## cubic Ca6 Se8 Zr1 (space group Fm-3m, cubic), neutral vacant selenium site (6-fold site), 30-atom cell
DFT (r2SCAN) results
net spin moment of the cell: 0.000 μB
largest spin moment on one atom: 0.000 μB

## LaZn3Si (space group I4mm), neutral Zn vacancy (4-fold site), 25-atom cell
DFT-PBEsol results
density of states within about 0.4 eV of the Fermi level: 0.345 states/eV per atom

## tetragonal Ir1 Ta8 (space group I4/mmm, tetragonal)
DFT-PBEsol results
energy of formation: -0.19 eV per atom

## VNi (space group P4/nmm)
PET-OMat-S (machine-learned potential) results
bulk modulus: 198 GPa

## rhombohedral Al4 Co2 Rh1 (space group R-3m, rhombohedral), (11-20) surface plane, 10.2 Å film
PET-OMat-S (machine-learned potential) results
surface energy: 1.76 J/m²

## YAlSi2 (space group P-3m1), neutral Y vacancy, 32-atom cell, from the pure elements
DFT (LDA) results
remark: doubtful: it includes the strain energy of another functional's geometry
defect formation energy: 3.47 eV

## monoclinic In1 La2 Li1 Mg3 Pt1 (space group Cm, monoclinic)
MACE-MPA-0 (machine-learned potential) results
energy of formation: -0.43 eV per atom

## hexagonal Al3 Fe1 Ti2 (space group P63/mmc, hexagonal)
DFT (LDA) results
net moment: 0.00 μB per atom